First-principles data

[PBEsol] BaCr4InO7 [F-43m]: N(E) within ~0.4 eV of E_F = 0.539 states/eV per atom, spin polarization ratio near the Fermi energy = 76.71 %, maximum local spin moment = 2.330 Bohr magnetons
[SevenNet-l3i5+D3(BJ) (machine-learned potential)] R-12 [Fdd2, #43], at 4 GPa: mean atomic volume = 15.7 A^3/atom
[HSE06] ordered Mg0.5Cd0.25Zn0.25Te [Cm, #8]: minimum first-shell distance around Te = 2.683 Å, longest Te bond length in the first coordination shell = 2.838 Å
[GAM] Cs2Li4UO6 [P-3m1, #164]: m_h* (harmonic average over directions) = 1.748 m_0
[r2SCAN] ordered MgAl1.5Ga0.5O4 [R-3m, #166]: formation enthalpy = -3.09 eV per atom
[LDA] Ca3Cu2Be2P4 [P-3m1, #164]: N(E) within ~0.4 eV of E_F = 0.171 states/eV per atom
[PET-OMAD-S (machine-learned potential)] Ca3Ti2O7 [Cmc21]: mean atomic volume = 11.7 A^3/atom
[HSE06] PdPt3In4 [Im-3m, #229], +1.5% uniaxial strain along [110]: computed band gap = 0.00 eV
[r²SCANh] In3AlGa2P3Sb3 [P31m, #157]: computed band gap = 0.76 eV
[revTPSS] LaTi2B2 [I4/mmm, #139] (remark: doubtful: it includes the strain energy of another functional's geometry): formation enthalpy = -0.13 eV per atom
[PBEsol+D3(BJ)] Cd2InSbO6 [R3, #146]: m_h* (harmonic average over directions) = 2.571 m_0
[LAK] CO2 [P42/mnm], at 8 GPa: average electron effective mass = 0.74 m_0
[PET-MAD-S 1.6 (machine-learned potential)] VWCN [P3m1]: formation enthalpy = -0.44 eV per atom
[rev-vdW-DF2] V2Pt3S4Se6 [P3m1, #156], -1.5% biaxial strain in the (0001) plane: computed band gap = 0.00 eV
[r²SCAN-L] PbHgS2 [C2/m, #12] (remark: doubtful: it includes the strain energy of another functional's geometry): formation enthalpy = -0.37 eV per atom
[r2SCAN] Mn5Co6In [Cmmm, #65]: N(E) within ~0.4 eV of E_F = 0.759 states/eV per atom, spin polarization ratio near the Fermi energy = 43.51 %, maximum local spin moment = 3.240 Bohr magnetons
[PBEsol] Mg7Se5Te2 [R3m, #160], +2% uniaxial strain along [11-20]: mean atomic volume = 28.2 A^3/atom
[PBEsol+DMFT] MnCo2Zn3 [Cmmm, #65], +1% biaxial strain in the (001) plane, other dimensions held: computed band gap = 0.00 eV
[PET-OMat-S (machine-learned potential)] Ta7VAu4 [I4mm, #107]: formation enthalpy = -0.09 eV per atom
[SCAN+rVV10] CGe2Si5 [Pmm2, #25]: N(E) within ~0.2 eV of E_F = 0.034 states/eV per atom
[LDA] Mn2CoPt [Cmmm, #65], on the lattice of Mn2CoNi (remark: doubtful): net magnetic moment μ = 0.00 μB per atom
[r2SCAN] Ca4ZnSe5 [R-3m, #166]: formation enthalpy = -1.93 eV per atom
[r2SCAN] Na2InFeO4 [P2/m, #10]: ⟨d_NN⟩ (In site, 6-fold coordination) = 2.180 Å
[HSE06] chromium monosulfide [P6_3/mmc, #194] (remark: not the ground state; doubtful: it includes the strain energy of another functional's geometry): formation enthalpy = -0.62 eV per atom; vs observed: CrS (phase not stated): formation enthalpy = -37.2 kcal/mol (298 K)